trigonal BaMgCu₂P₂ (space group No. 164) / r²SCAN+D3(BJ) (remark: doubtful: it includes the strain energy of another functional's geometry) / energy of formation -0.71 eV per atom
rhombohedral Mg₅Mn₂Se₃Te₄ (space group No. 160) / PET-OMat-S+D3(BJ) (machine-learned potential) / volume 29.2 Å³ per atom
cubic Ti₆RhPd (space group No. 200) / HSE / volume 15.7 Å³ per atom
Li3AgY4Se8 (space group P-3m1) / HSE12s / computed smallest direct gap 1.992 eV